Simulation summary

We ran optB88-vdW on Ti₃Ta₂NbMo₃Al₃ (Cmm2) (remark: doubtful: it includes the strain energy of another functional's geometry) and found that its E_mix (ref. TiNbMoAl and TiTaMoAl, both P4mm) is 0.171 meV per atom.